## monoclinic NaYSeS (Cm)
rVV10 results
remark: doubtful: it includes the strain energy of another functional's geometry
excess enthalpy over a mechanical mixture of R3̄m NaYS₂ and R3̄m NaYSe₂: 6.087 meV atom⁻¹